DFT results

Within r2SCAN meta-GGA, TiV2Cr2 (space group Cmcm, no. 63) is found to have an electronic density of states at the Fermi level N(E_F) of 0.99 per eV per atom.
SrMnRuGe2 (space group I-4m2, no. 119) was studied in r2SCAN meta-GGA, where its V_zz(Sr) equals -4.11 ×10²¹ V/m², its η_Q(Sr) equals 0.00, its magnitude of the Sr quadrupole coupling constant equals 30.3 MHz, its highest-frequency Sr NQR line equals 5.05 MHz, its V_zz(Mn) equals 2.79 ×10²¹ V/m² and its η_Q(Mn) equals 0.00.
Within r2SCAN meta-GGA, YNiGa4 (space group Cmcm, no. 63) is found to have an absorption cross section per particle volume (C_abs/V) for a small sphere immersed in water, 400 to 700 nm of 12 μm²/μm³ and an absorption cross section per particle volume (C_abs/V) for a small sphere immersed in water, 700 to 1350 nm of 4.1 μm²/μm³.
Within HSE06 hybrid DFT, Rb3Pa2PuTe6 (space group C2/m) is found to have a theoretical band gap of 0.00 eV.
Within r2SCAN meta-GGA, BaCaAu4Sn2 (space group R-3m, no. 166) is found to have a V_zz(Ba) of -1.76 ×10²¹ V/m², a η_Q(Ba) of 0.00, a magnitude of the Ba quadrupole coupling constant of 10.1 MHz, a highest-frequency Ba NQR line of 5.03 MHz, a V_zz(Ca) of 0.64 ×10²¹ V/m² and a η_Q(Ca) of 0.00.
Within HSE06 hybrid DFT, InTiSe2 (space group R-3m, no. 166) is found to have a size of the largest magnetic moment inside any titanium atomic sphere of 0.37 μB.
BaAmCl6 (space group R-3, no. 148) was studied in r2SCAN+rVV10 shifted to the HSE06 gap, where its theoretical onset energy in excess of the band gap E_g equals 0.34 eV, its photon energy at which the direct absorption coefficient reaches 10 μm⁻¹ equals 2.56 eV, its coefficient of direct absorption for 589 nm light equals 0.37 per μm and its ideal PCE at 0.5 μm absorber thickness (direct transitions only) equals 18.9 %.
Within r2SCAN meta-GGA, CaAuSi (space group P63/mmc, no. 194) is found to have a spontaneous magnetization of 0.054 T and a DOS spin polarization at E_F of -13 %.
K5LiBi2 (space group P63/mmc, no. 194) was studied in r2SCAN+rVV10, where its enthalpy of formation equals -0.51 eV atom⁻¹.
K3YAc2O6 (space group C2/m, no. 12) was studied in r2SCAN meta-GGA, where its number of electrons in occupied 5f states per Ac atom equals 0.5, its occupied Ac 5f band centre relative to the VBM equals -0.99 eV, its number of electrons in occupied 2p states per O atom equals 5.0 and its occupied O 2p band centre relative to the VBM equals -1.04 eV.
Within r2SCAN+rVV10, PbGa2Se2S2 (space group Cccm, no. 66) is found to have a theoretical lowest direct bandgap of 2.62 eV and a theoretical electronic band gap E_g with SOC included of 2.10 eV.
Within r2SCAN meta-GGA, Zr4FePd (space group P4/mcc, no. 124) is found to have an electronic density of states at the Fermi level N(E_F) of 1.10 per eV per atom.